{"compound": "half-Heusler MgNiSb", "space_group": "F-43m, No. 216", "method": "r2SCAN+rVV10", "mass per unit volume [g/cc]": 6.26, "energy above the lowest-energy combination of other phases [meV atom⁻¹]": -49, "atomisation energy per atom [eV per atom]": 3.61, "DOS at the Fermi level [per eV per atom]": 0.47}
{"compound": "Ti2VO6", "space_group": "P42/mnm, No. 136", "system": "(2 1 0) face", "method": "r2SCAN meta-GGA", "remark": "may be polar", "E_surf [J m⁻²]": 0.88}
{"compound": "T′-phase lanthanum cuprate", "system": "(1 0 2) face", "method": "r2SCAN meta-GGA", "E_surf [J m⁻²]": 0.97}
{"compound": "CePt2In2", "space_group": "P21/m", "method": "r2SCAN+rVV10", "remark": "the magnetic order is undecided", "max. atomic moment [μB]": 0.90, "saturation magnetization [T]": 0.00, "magnitude of the spin polarisation of the Fermi-level density of states [%]": 0.00, "energy of the lowest non-ferromagnetic order relative to the ferromagnetic state [meV per magnetic atom]": -4}